{"compound": "GaB2N2P", "space_group": "I-4m2", "method": "GGA-PBEsol", "elastic constant C13 [GPa]": 135.6, "elastic constant C33 [GPa]": 414.9, "elastic constant C44 [GPa]": 196.9, "Poisson's ratio (Hill average)": 0.194, "Vickers hardness (empirical estimate) [GPa]": 24.85, "longitudinal speed of sound in a polycrystal [km/s]": 9.974}
{"compound": "Pb2TeBr2", "space_group": "R-3m", "method": "DFT-LDA", "elastic constant C13 [GPa]": 18.28, "elastic constant C33 [GPa]": 28.77, "elastic constant C44 [GPa]": 13.60, "Poisson's ratio (Hill average)": 0.293}
{"compound": "La2AsSe", "space_group": "P4/mmm", "method": "GGA-PBEsol", "elastic constant C13 [GPa]": 19.75, "elastic constant C33 [GPa]": 189.3, "elastic constant C44 [GPa]": 25.30, "Poisson's ratio (Hill average)": 0.267, "longitudinal speed of sound in a polycrystal [km/s]": 4.520, "transverse speed of sound in a polycrystal [km/s]": 2.548}
{"compound": "Zr2CN4", "space_group": "P-3m1", "method": "DFT-LDA", "elastic constant C13 [GPa]": 124.2, "elastic constant C33 [GPa]": 341.1, "elastic constant C44 [GPa]": 10.51, "Poisson's ratio (Hill average)": 0.419, "longitudinal speed of sound in a polycrystal [km/s]": 6.693, "transverse speed of sound in a polycrystal [km/s]": 2.493}